Calculated properties

We ran PET-MAD-S 1.6 (machine-learned potential) on the (11-20) surface of ZnGeAs2 (R3m) (4.0 Å film) and found that its surface energy is 0.52 J/m2.

We ran WC on a (1 1 0)-oriented surface of MoCrB$_2$ (I4$_1$md) (6.4 Å film) (remark: doubtful: it includes the strain energy of another functional's geometry) and found that its surface energy is 3.18 J/m2.

We ran PBE+D3(BJ) on a (11-20)-oriented surface of MgBC (P-6m2) (7.1 Å film) (remark: doubtful: it includes the strain energy of another functional's geometry) and found that its surface energy is 2.14 J/m2.

We ran PET-OMAD-S (machine-learned potential) on a (0 0 1)-oriented surface of orthorhombic nickel monosilicide (Pnma) (11.0 Å film) and found that its surface energy is 1.98 J/m2.

We ran PBEsol on a (11-20)-oriented surface of InGaNSb (R3m) (5.8 Å film) and found that its surface energy is 0.49 J/m2.

When a (0 1 0)-oriented surface of RuGeO$_4$ (Cmmm) (9.5 Å film) is calculated with r²SCAN (remark: doubtful: it includes the strain energy of another functional's geometry), the surface energy is 1.58 J/m2.

When a (1 1 1)-oriented surface of vacancy-ordered double perovskite cesium tin(IV) chloride (6.2 Å film) is calculated with MACE-MPA-0 (machine-learned potential), the surface energy is 0.08 J/m2.

When a (10-10)-oriented surface of BiPd (P6$_3$/mmc) (7.4 Å film) is calculated with PBE (remark: doubtful: it includes the strain energy of another functional's geometry), the surface energy is 0.66 J/m2.

When the (11-20) surface of InBP2 (P3m1) (7.3 Å film) is calculated with WC (remark: doubtful: it includes the strain energy of another functional's geometry), the surface energy is 0.16 J/m2.

We ran PBEsol on a (11-20)-oriented surface of NaSnS$_2$ (R-3m) (3.8 Å film) and found that its surface energy is 0.37 J/m2.

When the (001) surface of tetragonal WSi2 (I4/mmm) (15.6 Å film) is calculated with LDA (remark: doubtful: it includes the strain energy of another functional's geometry), the surface energy is 2.86 J/m2.

We ran PET-OMat-S (machine-learned potential) on a (1 1 0)-oriented surface of α-calcium (17.4 Å film) and found that its surface energy is 0.47 J/m2.

We ran r²SCAN on a (1 1 0)-oriented surface of fcc iridium (Fm-3m) (8.1 Å film) and found that its surface energy is 3.06 J/m2.

When a (10-10)-oriented surface of hcp aluminum (P6$_3$/mmc) (4.9 Å film) is calculated with MS2 (remark: doubtful: it includes the strain energy of another functional's geometry), the surface energy is 0.86 J/m2. As measured, Al (fcc, Fm-3m) has a mean surface energy of 1.169 J/m² (polycrystal, ultrasonic measurement).

We ran PBE on a (1 0 0)-oriented surface of Ti$_3$CN$_2$ (P2$_1$/m) (15.7 Å film) and found that its surface energy is 2.92 J/m2.

When the (11-20) surface of Cs2PtC2 (P-3m1) (11.5 Å film) is calculated with PW91 (remark: doubtful: it includes the strain energy of another functional's geometry), the surface energy is 0.24 J/m2.

We ran PBEsol on a (1 1 0)-oriented surface of rock-salt lead selenide (Fm-3m) (17.4 Å film) and found that its surface energy is 0.43 J/m2.

When a (1 0 0)-oriented surface of In$_2$BSb$_3$ (Imm2) (4.2 Å film) is calculated with PBEsol, the surface energy is 0.39 J/m2.

When a (1 0 0)-oriented surface of IrCu$_5$ (C2/m) (12.5 Å film) is calculated with PBEsol, the surface energy is 1.79 J/m2.

We ran LDA on the (11-20) surface of Ga3AlAs4 (P3m1) (10.0 Å film) (remark: doubtful: it includes the strain energy of another functional's geometry) and found that its surface energy is 0.77 J/m2.

When a (0 1 0)-oriented surface of HfTa$_2$Nb$_2$C$_5$ (Cm) (6.7 Å film) is calculated with PBEsol, the surface energy is 1.77 J/m2.

We ran MACE-MPA-0 (machine-learned potential) on a (1 1 0)-oriented surface of MoGeSi (I4mm) (6.8 Å film) and found that its surface energy is 1.59 J/m2.

When a (1 0 0)-oriented surface of MgCuSe$_2$ (Pmn2$_1$) (4.0 Å film) is calculated with LDA (remark: doubtful: it includes the strain energy of another functional's geometry), the surface energy is 0.46 J/m2.

When a (10-10)-oriented surface of MgIn$_5$ (P-62m) (15.1 Å film) is calculated with PET-OMAD-S (machine-learned potential), the surface energy is 0.46 J/m2.

We ran PBE on the (100) surface of WHfO4 (Pmn21) (7.6 Å film) and found that its surface energy is 1.29 J/m2.

We ran MACE-MPA-0 (machine-learned potential) on a (10-11)-oriented surface of hexagonal lanthana (11.8 Å film) and found that its surface energy is 1.07 J/m2.

We ran PBE on the (110) surface of Ni2ZnCu (Fm-3m) (4.0 Å film) (remark: doubtful: it includes the strain energy of another functional's geometry) and found that its surface energy is 1.52 J/m2.

When a (11-20)-oriented surface of Mg$_2$Hg$_2$S$_3$Se (R3m) (4.2 Å film) is calculated with PET-OMAD-S (machine-learned potential), the surface energy is 0.26 J/m2.

We ran PET-MAD-S 1.6 (machine-learned potential) on the (010) surface of TaNb2CN2 (Immm) (8.8 Å film) and found that its surface energy is 1.22 J/m2.

We ran PBEsol on the (100) surface of TiNiGe (Pnma) (12.4 Å film) and found that its surface energy is 2.54 J/m2.

When the (001) surface of ErP (Fm-3m) (5.6 Å film) is calculated with CHGNet 0.3.0 (machine-learned potential) (remark: not the ground state), the surface energy is 0.40 J/m2.

We ran SevenNet-l3i5 (machine-learned potential) on a (1 0 0)-oriented surface of Sc$_3$In$_2$GaN$_6$ (C2/m) (14.5 Å film) and found that its surface energy is 1.49 J/m2.